[PBE] BiAu2 (Fd-3m, No. 227), neutral Au vacancy, 24-atom cell, Bi-rich: E_form = 0.60 eV
[HSE06] LaBi2FeO6 (R3), neutral O vacancy (4-fold site), 30-atom cell (remark: doubtful): calculated largest energy gap near the Fermi level = 1.009 eV
[PBE] ScHfZr3AlN2 (P3m1) (remark: doubtful: it includes the strain energy of another functional's geometry): enthalpy of formation = -1.04 eV per atom
[PBE] Ag2CuAl3 (P3m1): electronic density of states near the Fermi level (within about 0.4 eV) = 0.314 states/eV per atom
[HSE06@PBE] W2S3Se (P3m1), neutral Se vacancy, 24-atom cell: calculated largest energy gap near the Fermi level = 1.032 eV, calculated energy of the lowest unoccupied state relative to the highest occupied state = 1.032 eV
[PW91] α-germanium(II) telluride, (11-20) slab, 8.3 Å film: ionisation energy = 4.65 eV
[PBE+D3] InSb, (10-10) film, about 12 Å thick, with As for the outermost Sb: ionisation energy = 4.68 eV
[r²SCAN+D4] Zn6SeS2Te3 (P31m, No. 157) (remark: doubtful: it includes the strain energy of another functional's geometry): ΔH_mix relative to Zn2SeTe (P3m1) and Zn2STe (P3m1) = -1.312 meV/atom